Computed values

Crystal, System, Functional, Remark, "Potassium-39 hyperfine principal value, smallest by magnitude [MHz]", Intermediate-magnitude principal value of the ³⁹K hyperfine tensor [MHz], Largest-magnitude principal value of the ³⁹K hyperfine tensor [MHz]
gallium mononitride, "K atom occupying a Ga lattice site, charge +1, spin 3/2, about Cs symmetry, nucleus: K with 5 N at 2.36 to 3.20 Å, part of the defect, 2.36 Å from the atom with the most spin", HSE06, a state with opposed spins is lower; the ground state is unsure; the isotropic part lacks core polarization, 15.0, 19.2, 19.7